First-principles data

dissociation of adsorbed cyclo[CH(SiCl2)CHCHCHCH] into adsorbed Cp and adsorbed SiCl2 on Si/Ti-terminated C54 TiSi2(131), with axes a < b < c
functional: harmonic transition-state theory on optB88-vdW//rev-vdW-DF2
remark: the same calculation in rev-vdW-DF2 missed its lab check on barriers
log10(k_f/s⁻¹) at 200 °C: 5.8
log10(k_f/s⁻¹) at 300 °C: 7.2
log10(k_f/s⁻¹) at 400 °C: 8.1
log10(k_rev/s⁻¹) at 300 °C, per site at unit coverages: -4.1